Computed values

Q: What does HSE give for Li on Cd's site in Cu2CdSiS4 in Pmn21?
A: The acceptor ionization energy (0/-1) is 0.13 eV and the (0/-1) CTL below the CBM is 2.20 eV.

Task: estimate the r2SCAN+rVV10 with HSE06 band edges result for a substitutional F impurity at the O site in C16H12N2O8 in P-1 (Wyck. 2i, x/a = 0.31, y/b = 0.17, z/c = 0.72).
Answer: (+1/0) CTL above the VBM 0.85 eV, donor ionization energy (+1/0) 2.40 eV, acceptor ionization energy (0/-1) 2.83 eV and (0/-1) CTL below the CBM 0.41 eV

Task: estimate the DD-RSH-CAM result for a substitutional La impurity at the Ca site in ZnCaBaP2 in Cmc2_1.
Answer: (+1/0) CTL above the VBM 1.25 eV and donor ionization energy (+1/0) 0.02 eV

Task: estimate the DD-RSH-CAM result for a substitutional Nb impurity at the Mo site in MoSr3O6 in P2_1/c.
Answer: (+1/-1) CTL above the VBM 2.12 eV and (+1/-1) CTL below the CBM 2.81 eV